compound; system; method; remark; isotropic hyperfine parameter a for ²⁷Al [MHz]; axial part b of the aluminum-27 hyperfine interaction (A∥ = A_iso + 2b) [MHz]
w-aluminium nitride; Sr-for-Al substitution, charge +1, spin 1, about Cs symmetry, nucleus: Al with 4 N at 1.87 to 1.90 Å, 4.51 Å from the atom with the most spin, mean of 2 alike; r2SCAN on HSE06 geometries; the isotropic part lacks core polarization; 1.55; 0.87